Simulation summary

r2SCAN+rVV10 run on indium iridium bromide (InIrBr6) [C2] finished: hole eff. mass (2° from bc-plane normal) = 1.1 m₀, hole effective mass mh* at 2° from [001] = 1.6 m₀, mh* (∥ b) = 12 m₀
r2SCAN run on barium aluminum tantalum oxide (Ba2AlTaO6) [R-3m] finished: mh* (ab plane) = 2.5 m₀, hole effective mass along [001] = 7.0 m₀
r2SCAN+rVV10 run on C14H20Cl2N2Na2O7S2 [C2] finished: effective mass of holes at 4° to the a-axis = 48 m₀
r2SCAN+rVV10 run on Li2(NH3)8Te2 [P-1] finished: effective mass of holes at an angle of 2° to [10−1] = 6.1 m₀, effective mass of holes at an angle of 17° to [101] = 21 m₀
r2SCAN run on calcium technetium fluoride (CaTcF6) [P312] finished: mh* (ab plane) = 48 m₀
r2SCAN+rVV10 run on Hg11Ga4As4Br16 [C2/m] finished: mh* (∥ b) = 2.7 m₀, a-axis hole mass mh,a = 8.6 m₀
r2SCAN+U run on titanium tungsten oxide (Ti2WO6) [C2/m] finished: hole eff. mass (32° from bc-plane normal) = 0.54 m₀, mh* (∥ b) = 1.1 m₀, hole effective mass mh* at 32° from [001] = 1.2 m₀
r2SCAN run on Ga2Se2S [Cc] finished: hole effective mass mh* at 11° from [001] = 0.42 m₀, hole eff. mass (11° from bc-plane normal) = 2.3 m₀, mh* (∥ b) = 6.1 m₀